Simulation summary

[DFT (r2SCAN)] beta-CeZnPO: bulk modulus = 97 GPa
[DFT (r2SCAN)] Nd-Mg-Ga compound NdMg4Ga2 (space group Cmmm): bulk modulus = 53 GPa
[DFT (r2SCAN)] Co-Fe-Ga compound Co2FeGa (space group Fm-3m): bulk modulus = 203 GPa
[r2SCAN+rVV10] CdSnBiSb (cadmium tin bismuth antimonide) (space group R3m): bulk modulus = 40 GPa
[r2SCAN+rVV10] K4CaI6 (potassium calcium iodide) (space group R-3c): bulk modulus = 14 GPa
[DFT (r2SCAN)] CrB-type YbSi: bulk modulus = 68 GPa
[r2SCAN+rVV10] Mg3CdS4 (magnesium cadmium sulfide) (space group I-42m): bulk modulus = 61 GPa
[DFT (r2SCAN)] ZrTi2N4 (space group Cmcm): bulk modulus = 260 GPa
[DFT-PBEsol] Sc-Co compound Sc6Co5 (space group I4/mmm): bulk modulus = 102 GPa
[r2SCAN+U] MgNi15Si8O32 (space group C2/m): bulk modulus = 223 GPa
[DFT (r2SCAN)] Ca3Ag2Cl8 (calcium silver chloride) (space group C2/m): bulk modulus = 24 GPa
[r2SCAN+rVV10] CuAlSnS4 (copper aluminum tin sulfide) (space group Imma): bulk modulus = 91 GPa
[DFT (r2SCAN)] TiMnFe4 (space group P-3m1): bulk modulus = 122 GPa
[DFT (r2SCAN)] In7AlAs8 (indium aluminum arsenide) (space group F-43m): bulk modulus = 60 GPa
[r2SCAN+rVV10] CrSI (space group Pmmn): bulk modulus = 31 GPa
[DFT (r2SCAN)] Y4Zr3O12 (yttrium zirconium oxide) (space group P-1): bulk modulus = 169 GPa
[r2SCAN+rVV10] Y3C2 (space group Fddd): bulk modulus = 83 GPa
[DFT (r2SCAN)] Au-Zn-Al compound AuZnAl (space group Fddd): bulk modulus = 105 GPa
[DFT (r2SCAN)] Mg31NbC48 (magnesium niobium carbide) (space group Cm): bulk modulus = 118 GPa
[DFT (r2SCAN)] Nb5GaC2 (niobium gallium carbide) (space group Immm): bulk modulus = 210 GPa
[r2SCAN+rVV10] MgAl2Te4 (magnesium aluminum telluride) (space group I-4): bulk modulus = 32 GPa
[DFT (r2SCAN)] Au-Sn compound Au9Sn (space group C2/m): bulk modulus = 136 GPa
[DFT (r2SCAN)] Mn-Fe compound Mn2Fe7 (space group P-3m1): bulk modulus = 140 GPa
[DFT (r2SCAN)] U-Fe-Ir compound UFeIr2 (space group P4/mmm): bulk modulus = 204 GPa
[r2SCAN+rVV10] KZn(CO3)F (space group P-6c2): bulk modulus = 66 GPa
[r2SCAN+rVV10] Th2N2Te (space group I4/mmm): bulk modulus = 88 GPa
[DFT (r2SCAN)] Ruddlesden-Popper Sr3Hf2O7 (space group Cmc21): bulk modulus = 143 GPa
[DFT (r2SCAN)] Mg-Ru-Ga compound MgRuGa (space group I4mm): bulk modulus = 96 GPa
[r2SCAN+rVV10] FeGe8As7Te20 (space group Cm): bulk modulus = 35 GPa
[DFT (r2SCAN)] weberite-type Y3TaO7 (space group C2221), nonmagnetic calculation: bulk modulus = 148 GPa
[DFT (r2SCAN)] Ta3Ga2N (tantalum gallium nitride) (space group P4132): bulk modulus = 228 GPa
[DFT (r2SCAN)] InSbSe (space group Pm): bulk modulus = 16 GPa